First-principles data

Within HSE06, Cu4CaCdSi2Te8 in Amm2 is found to have a formation energy per atom of -0.42 eV atom⁻¹. Within r²SCAN+rVV10, the (100) face of Co2PtNi in I4/mmm (7.2 Å thick film) is found to have an electron work function of 4.85 eV. The (110) surface of Zr5In3 in Fmmm (7.6 Å film) was studied in r²SCAN+rVV10, where its average DOS within approximately ±0.2 eV of the Fermi level equals 1.200 states/eV per atom. The (100) face of MgZr3N4 in I4/mmm (9.0 Å thick film) was studied in HSE06, where its calculated band-gap energy equals 0.00 eV. Within HSE06, the (10-10) surface of InSbSe2 in R-3m (7.2 Å film) is found to have an ionisation energy of 4.85 eV. PtNi2Ge4 in R-3m was studied in PET-OMat-S (machine-learned potential), where its formation energy per atom equals -0.30 eV atom⁻¹. TaW3Mo4 in P2/m was studied in PET-OMat-S (machine-learned potential), where its formation energy per atom equals -0.05 eV atom⁻¹. A (0001) film of Ru4Co (about 11 Å thick ({111} on the underlying cubic axes), with Fe for the outermost Ru) was studied in MS-B86bl, where its calculated band-gap energy equals 0.00 eV.